First-principles data

marcasite-type RuP2, uniaxial strain ∥ [100]: +1% / PBEsol / lowest zone-center optical phonon frequency (negative if imaginary) 188.9 cm⁻¹
Ga3AlAs4 (space group Amm2) / r²SCAN / lowest zone-center optical phonon frequency (negative if imaginary) 63.07 cm⁻¹
1T-Li2MnO2 / PBEsol / lowest zone-center optical phonon frequency (negative if imaginary) 159.7 cm⁻¹
Cd1 Mg1 Te3 Zn1 (space group #156) / r²SCAN / lowest zone-center optical phonon frequency (negative if imaginary) 29.25 cm⁻¹ / relative permittivity ε_r (electronic contribution, averaged over directions) 6.661 / polarization-averaged long-wavelength refractive index 2.581
Bi2 S1 Te2, ultrathin sheet / PBE / lowest zone-center optical phonon frequency (negative if imaginary) 35.27 cm⁻¹
B4 W1 (space group #71), +1.5% biaxial (001) strain at constant perpendicular cell length / MACE-MPA-0 (machine-learned potential) / lowest zone-center optical phonon frequency (negative if imaginary) 216.2 cm⁻¹
FePd6Au (space group P4/mmm) / MACE-MPA-0 (machine-learned potential) / lowest zone-center optical phonon frequency (negative if imaginary) 87.20 cm⁻¹
ordered CuIn0.5Ga0.5O2 (space group #164) / LDA / lowest zone-center optical phonon frequency (negative if imaginary) 36.21 cm⁻¹
Al1 As1 Bi1 In1 (space group #160), lattice fixed to that of InAlAsSb / PBE+D3(BJ) / lowest zone-center optical phonon frequency (negative if imaginary) 30.67 cm⁻¹
Rb2PdC2 (space group P-3m1) / PBEsol / lowest zone-center optical phonon frequency (negative if imaginary) 37.22 cm⁻¹ / relative permittivity ε_r (electronic contribution, averaged over directions) 5.422 / polarization-averaged long-wavelength refractive index 2.329
As1 Cd2 Cl1, ultrathin sheet / PET-OMat-S (machine-learned potential) / lowest zone-center optical phonon frequency (negative if imaginary) 32.84 cm⁻¹
alpha-Sc / PBEsol / lowest zone-center optical phonon frequency (negative if imaginary) 135.6 cm⁻¹
zinc-blende AlAs (space group F-43m), +1.5% biaxial strain in the (001) plane / PBE / lowest zone-center optical phonon frequency (negative if imaginary) 338.2 cm⁻¹ / relative permittivity ε_r (electronic contribution, averaged over directions) 9.707 [experiment: unstrained AlAs (F-43m): electronic permittivity = 8.16 (300 K)]
LiCrRu2 (space group Fm-3m), -0.5% biaxial strain in the (001) plane / PBE / lowest zone-center optical phonon frequency (negative if imaginary) 104.5 cm⁻¹
rutile TiO2 (space group #136), +2% strain along [100], no Poisson relaxation / PBEsol / lowest zone-center optical phonon frequency (negative if imaginary) -58.92 cm⁻¹ / relative permittivity ε_r (electronic contribution, averaged over directions) 7.943 / polarization-averaged long-wavelength refractive index 2.818 [experiment: unstrained TiO2 (rutile, P42/mnm): electronic permittivity = 7.37 (weighted mean over directions), refractive index = 2.903 (at 589 nm, higher of two principal indices)]
N2 Sc1 Y1 (space group #123), uniaxial strain ∥ [100]: -3% / PBEsol / lowest zone-center optical phonon frequency (negative if imaginary) -158.2 cm⁻¹